* Sn₂SiGeN₄ (space group Cm): r2SCAN meta-GGA mean electronic relative permittivity 8.895, long-wavelength refractive index (mean over directions) 2.982
* Hf₂SnSiO₈ (space group Imm2): GGA-PBEsol mean electronic relative permittivity 4.519, long-wavelength refractive index (mean over directions) 2.126
* ZnAl2SeTe3 (space group P1): r2SCAN+D4 mean electronic relative permittivity 6.957, long-wavelength refractive index (mean over directions) 2.638
* Ta₃NbN₄O₄ (space group C2): GGA-PBEsol mean electronic relative permittivity 7.957, long-wavelength refractive index (mean over directions) 2.821